[r²SCAN with HSE06 band edges] cubic CdS in No. 216, C interstitial (remark: a lower state may be missing; a further charge may be stable): highest stable charge = 4 e, lowest stable charge = 0.00 e
[DFT-HSE06] ordered In0.75Al0.25As in No. 215, Cr-on-In substitution, ordered alloy (remark: a charge may not be stable; this method missed its lab check): highest stable charge = 1 e
[dielectric-dependent range-separated hybrid r²SCAN] Cl on S's site in free-standing monolayer 1T-PtS2: highest stable charge = 1 e, lowest stable charge = -1 e
[r²SCAN with HSE06 band edges] polar orthorhombic ZrO2, B-on-O substitution, substitutional site 4a, first coordination shell 4 × Zr and 3 × O, average site-to-neighbour distance 2.35 Å (remark: a further charge may be stable): highest stable charge = 3 e
[DD-RSH-CAM] GeAsSe in Pnna, interstitial Ni (remark: a lower state may be missing; a further charge may be stable; this method missed its lab check): highest stable charge = 2 e, lowest stable charge = 0.00 e
[DFT-HSE06] AlAs, Cu interstitial (remark: a lower state may be missing; this method missed its lab check): highest stable charge = 1 e, lowest stable charge = 0.00 e
[r²SCAN with HSE06 band edges] Si, substitutional W dopant (remark: a charge may not be stable; a further charge may be stable): highest stable charge = 0.00 e, lowest stable charge = -1 e
[DD-RSH-CAM] cubic perovskite SrTiO3, La-on-Sr substitution (remark: a further charge may be stable; this method missed its lab check): highest stable charge = 1 e, lowest stable charge = 0.00 e